crystal, symmetry, case, method, remark, result
Pt8 Ru1, I4/mmm, -, r²SCAN, -, Curie temperature 479 K; mean field temperature 658 K; magnon bandwidth 955 meV
Co2 Hf1 Ni1, P4/mmm, -, r²SCAN, -, plasma frequency 3.97 eV; rms Fermi velocity 3.71 ×10⁵ m/s; resistivity times mean free path 14.2 ×10⁻¹⁶ Ω m²; lowest plasma frequency 3.92 eV; highest plasma frequency 4.05 eV; resistivity times mean free path along best axis 12.6 ×10⁻¹⁶ Ω m²
Pd2VSe3, P21/m, -, r²SCAN+rVV10, -, volume 19.6 Å³/atom
OsSe2Cl12, Fdd2, 189Os Mössbauer spectrum, r²SCAN+rVV10, -, isomer shift against a source of ¹⁸⁹Ir (Os) 0.91 mm/s
K1 Li2 P1 Se4, I-42m, -, r²SCAN+rVV10, -, gap slope with pressure -92.2 meV/GPa; theoretical gap slope with log volume 2.52 eV; theoretical least direct gap slope with log volume 2.52 eV; hydrostatic bulk modulus 27.3 GPa
Ag2 Cl6 K2 Ni1, C2/m, -, r²SCAN+U+rVV10, -, hole mass (at 5° from c) 1.4 m_e; hole mass (at 5° from the normal to the bc plane) 15 m_e; hole mass (along b) 15 m_e
Al1 Cu7 La2, P-4m2, -, r²SCAN, -, mean Bader charge (La) 1.51 e; mean Bader charge (Cu) -0.58 e; mean Bader charge (Al) 1.05 e
As1 Ca2 O12 W2 Y1, I41/a, -, r²SCAN, -, electron mass (in the ab plane) 2.2 m_e; electron mass (along c) 8.1 m_e
Br4 K2 Sn1, P21212, 119Sn Mössbauer effect, r²SCAN+rVV10, -, isomer shift against CaSnO3 or SnO2 (Sn) 4.24 mm/s; quadrupole splitting (Sn) 0.47 mm/s; field gradient Vzz (Sn) -5.39 ×10²¹ V/m²; field gradient's asymmetry (Sn) 0.61
Bi3 Rh6 Si1 Sr1, P-6m2, -, r²SCAN, -, mean Bader basin volume (Sr) 17.7 Å³; mean Bader basin volume (Rh) 18.1 Å³; mean Bader basin volume (Si) 10.0 Å³; mean Bader basin volume (Bi) 22.5 Å³
Nb1 Pd3 Pt4, I4/mmm, -, r²SCAN, -, wavelength (dip in reflectance) 470 nm; reflectance (dip in reflectance) 59 %
LaInO, P4/nmm, -, r²SCAN, -, bulk modulus 57 GPa
F6 Sr1 V1 Zn1, P312, -, r²SCAN+U, -, distance to the next valence band of its spin 0.00 eV
Al1 Pt1 Ti1, P-62m, -, r²SCAN, -, mean Bader basin volume (Ti) 10.2 Å³; mean Bader basin volume (Pt) 30.2 Å³; mean Bader basin volume (Al) 7.2 Å³
O10 Os2 Pm3, C2/m, -, HSE, 4f moments left out, sizes of the largest moments within atomic spheres (Os) 0.68 μB
CsTlSnBr6, P312, -, r²SCAN+rVV10, -, mean Bader charge (Cs) 0.87 e; mean Bader charge (Tl) 0.70 e; mean Bader charge (Sn) 1.83 e; mean Bader charge (Br) -0.57 e